DFT results

Calculations on the reaction S-S + CH3OH → S-OCH3 + H-S of one molecule with one S-S bond in amorphous GeS2 (at one 2.05 Å bond picked as typical, with the attacked S bonded to 1 S and 1 Ge, and the leaving S to 1 S and 1 Ge at an angle of 93° to the bond, in the product) with r2SCAN+rVV10 (remark: a learned potential made the glass) yield a net atomic charge on the attacked S (Bader) of 0.28 e, a Bader charge on the leaving S atom of -0.31 e, a Bader charge of the oxygen from the molecule of -1.09 e and a net Bader charge on the transferring H of 0.00 e.